{"formula": "Ti-site-substituted SrTiO3 in the perovskite structure (1 Si per 4 f.u.)", "case": "zero-stress P4/m structure, apc ≤ bpc ≤ cpc, single domain, fixed strain, T = 0 K", "xc": "r²SCAN+rVV10 with PBEsol's Born charges and ε∞", "remark": "this method missed its lab check; omits the quantum motion that keeps real SrTiO3 non-polar", "effective k value along b over ±1 MV/cm": 102, "induced polarization ΔP along b at E = 1 MV/cm [μC/cm²]": 8.97, "Wst (1 MV/cm, E ∥ b) [J/cm³]": 4.19}
{"formula": "amorphous oxide with a metal composition of In:Ga:Zn = 1:3:6", "case": "Zn atom (neighbours O at 1.93, 1.95, 1.99 and 2.03 Å; nearest metal Zn at 2.75 Å; 4.84 Å from the defect) at an O vacancy (charge +1; the missing O was bonded to 4 Zn; nearest metals Zn at 1.9 Å, Zn at 2.0 Å, Zn at 2.8 Å, Zn at 2.9 Å and Zn at 3.2 Å)", "xc": "r²SCAN", "remark": "not checked against measurements; a learned potential made the glass; the isotropic part lacks core polarization; this form is never the stable one in HSE06", "isotropic HFCC of ⁶⁷Zn [MHz]": 10.7, "⁶⁷Zn HFC tensor principal value of least magnitude [MHz]": 10.3, "⁶⁷Zn hyperfine principal value (intermediate in magnitude) [MHz]": 10.3, "principal ⁶⁷Zn hyperfine coupling constant of largest magnitude [MHz]": 11.7}
{"formula": "the gas-phase dissociative electron attachment e⁻ + SiCl2(PH3) → SiCl(PH3) + Cl⁻", "xc": "B2GP-PLYP-D3(BJ)//ωB97X-D3(BJ)", "remark": "not checked against measurements", "thermodynamic threshold energy at 0 K [eV]": 0.60}
{"formula": "monoclinic HfO2", "case": "point defect S_O, charge +3, spin 1/2, on the O site with 3 Hf at a mean 2.08 Å, about C1 symmetry, nucleus: O with 4 Hf at 2.10 to 2.26 Å, 2.89 Å from the atom with the most spin", "xc": "HSE06", "remark": "this charge is never the stable one", "principal component of A(¹⁷O) with the smallest absolute value [MHz]": -2.77, "¹⁷O principal hyperfine coupling constant (middle by magnitude) [MHz]": -2.83, "¹⁷O principal hyperfine coupling constant (largest in magnitude) [MHz]": -9.81, "core contribution to the ¹⁷O Fermi contact term [MHz]": 1.68}
{"formula": "tetragonal Hf0.5Zr0.5O2 (P42/nmc)", "case": "coherent with the (001) plane of the polar phase at -2% biaxial strain, in its own most stable orientation, one SQS supercell (Hf16Zr16O64)", "xc": "PBEsol", "remark": "the same calculation in r2SCAN+rVV10 missed its lab check", "energy relative to the polar orthorhombic Pca2_1 film [meV per formula unit]": 42.4}
{"formula": "gas-phase ion-pair formation e⁻ + SiMe2(SiMe3) → SiMe(SiMe3)⁺ + CH3⁻ + e⁻", "xc": "ωB97M-V//ωB97X-D3(BJ)", "remark": "not checked against measurements", "thermodynamic threshold energy at 0 K [eV]": 9.76}
{"formula": "non-crystalline InGaZnO4 formed by cooling at 270 kelvin per picosecond", "case": "O atom (neighbours Zn at 1.98 Å (which has 6 O), Zn at 2.00 Å (4 O), In at 2.17 Å (5 O), In at 2.18 Å (6 O)), quenched sample no. 7, free of defects", "xc": "LAK ΔSCF on r²SCAN geometries", "remark": "not checked against measurements; a learned potential made the glass", "oxygen 1s core-level binding energy minus its mean value in the film without defects [eV]": -0.01}
{"formula": "solid Ni(C13H15)2 (C13H15 has SMILES CC(C)(C)[c-]1ccc2ccccc21)", "case": "P-1 phase, molecular solid, 2 formula units in each primitive cell", "xc": "rev-vdW-DF2", "remark": "the crystal's structure is less sure, from a coarse mesh", "d_avg(Ni–C) [Å]": 2.052, "min. intermol. C-H dist. [Å]": 2.58, "smallest intermolecular C–C separation [Å]": 3.26, "smallest intermolecular H–H separation [Å]": 2.17, "min. intermol. Ni-C dist. [Å]": 4.37}
{"formula": "an isolated pair of neutral Zn and Se atoms", "case": "lowest electronic state found, relative to the separate atoms", "xc": "scalar-relativistic r²SCAN", "remark": "not checked against measurements", "pair interaction energy at an interatomic distance of 0.25 Å [eV]": 10372.3, "pair interaction energy at an interatomic distance of 0.3 Å [eV]": 6835.5, "pair interaction energy at an interatomic distance of 0.35 Å [eV]": 4506.3, "pair interaction energy at an interatomic distance of 0.4 Å [eV]": 3096.6, "pair interaction energy at an interatomic distance of 0.45 Å [eV]": 2218.7, "pair interaction energy at an interatomic distance of 0.5 Å [eV]": 1619.9}
{"formula": "cubic Ir", "sg": "#225", "case": "isolated 1.16 nm thick (100) slab, 6 monolayers, 300 K, transport along [001]", "xc": "PBEsol + non-self-consistent spin-orbit coupling on rescaled r²SCAN geometries", "remark": "not checked against measurements", "G_ball/W [G₀/nm]": 22.6, "area-normalized ballistic conductance [×10¹⁵ S/m²]": 1.52, "ballistic conductance per unit area relative to bulk": 0.783, "bulk-normalized conductivity (CRTA, same τ as bulk)": 0.575}
{"formula": "clean TiN(100)", "case": "reaction Ru(dmbd)(CO)3 → Ru(CO)3* + dmbd* (Ru(dmbd)(CO)3 = tricarbonyl(2,3-dimethylbutadiene)ruthenium) at a full inhibitor layer of butanal (bound by butanal → C4H7O* + ½ H2; 5.6 per nm²), less one molecule per cell,, lateral cell area 1.78 nm², under 10 Pa of gas", "xc": "transition-state theory on r²SCAN+rVV10", "remark": "not checked against measurements; from a constrained structure, not a true saddle; its electronic state is in doubt; the final products' energy is unknown; the inhibitors move aside, over an unknown barrier; with estimated vibrations", "base-10 logarithm of the per-site net rate in s⁻¹ at 150 °C, assuming no competing reactions": -46.1, "base-10 logarithm of the per-site net rate in s⁻¹ at 250 °C, assuming no competing reactions": -37.9, "base-10 logarithm of the per-site net rate in s⁻¹ at 350 °C, assuming no competing reactions": -32.4}
{"formula": "reaction Ru(Cp)* + O* → Ru* + cyclo[CH(O)CHCHCHCH]* on Ru(10-15)", "xc": "harmonic transition-state theory on RPBE//rev-vdW-DF2", "remark": "the saddle is only one stage's, and another may be higher; the barrier may be far too high, as the path may not begin at the reactant's lowest pose; DFT didn't follow the whole path", "log10 k_fwd (s⁻¹ per site, unit coverages) at 200 °C": -12.9, "log10 k_fwd (s⁻¹ per site, unit coverages) at 300 °C": -8.4, "log10 k_fwd (s⁻¹ per site, unit coverages) at 400 °C": -5.2, "300 °C reverse rate constant per site at unit coverages, log10(k/s⁻¹)": 8.0}
{"formula": "a-In-Ga-O (cation ratio In:Ga = 1:1)", "case": "Ga atom (neighbours O at 1.83, 1.84 and 1.86 Å; nearest metal Ga at 3.09 Å; 1.74 Å from the defect) at an O vacancy (charge +1; the missing O was bonded to 1 In and 2 Ga; nearest metals Ga at 1.7 Å, In at 1.9 Å, Ga at 2.5 Å, Ga at 3.3 Å and In at 3.4 Å)", "xc": "HSE06 on r²SCAN geometries", "remark": "a learned potential made the glass; this form is never the stable one in HSE06", "local s spin magnetization inside the PAW sphere [electrons]": 0.043, "on-site p spin magnetisation within the PAW radius [electrons]": 0.076, "d-orbital spin population in the atom's PAW sphere [electrons]": 0.013}
{"formula": "[Ni(C2H7O7P2)(H2O)5]⁺(aq)", "case": "octahedral, triplet, ligand bound by 1 phosphoryl O, protonated at alcohol O and phosphoryl O ×3; ligand, in any protonation state: 1-hydroxyethane-1,1-diphosphonate", "xc": "B3LYP-D4/C-PCM with no outer waters", "bond length from Ni to the ligand's phosphoryl O [Å]": 2.024, "minimum Ni–O(H2O) bond distance [Å]": 2.078, "d_max(Ni–OH2) [Å]": 2.127}
{"formula": "gas-phase ion-pair formation e⁻ + ReO2Me → Re(O)Me⁺ + O⁻ + e⁻", "xc": "B2GP-PLYP-D3(BJ)//ωB97X-D3(BJ)", "remark": "not checked against measurements; a ground state's spin is unsure", "thermodynamic threshold energy at 0 K [eV]": 14.16}
{"formula": "formation of surface-bound EtCp and one O adatom from the adsorbed ring species cyclo[C(CH2CH3)(O)CHCHCHCH] on Rh(211)", "xc": "optB88-vdW//rev-vdW-DF2", "remark": "not checked against measurements", "surface reaction energy ΔE, each adsorbate in its own cell [eV]": -0.98}